Calculated properties

wurtzite ZnO (space group P63mc), vacancy of Zn, charge +1, spin 3/2, about C3v symmetry, nucleus: Zn with 4 O at 1.94 to 2.01 Å, 2.01 Å from the atom with the most spin, mean of 3 alike / HSE06 (remark: the isotropic part lacks core polarization) / isotropic hyperfine coupling constant of ⁶⁷Zn -6.39 MHz / ⁶⁷Zn dipolar hyperfine coupling T (A∥ = a_iso + 2T) 0.76 MHz
InGaZnO4 (space group P2/m), vacancy of Zn, Ga and Zn ordered in rows, charge -1, spin 1/2, about Cs symmetry, nucleus: Zn with 4 O at 1.96 to 2.02 Å, 4.39 Å from the atom with the most spin / r²SCAN on HSE06 geometries (remark: this charge is never the stable one; the isotropic part lacks core polarization) / isotropic hyperfine coupling constant of ⁶⁷Zn -4.43 MHz / ⁶⁷Zn dipolar hyperfine coupling T (A∥ = a_iso + 2T) 0.74 MHz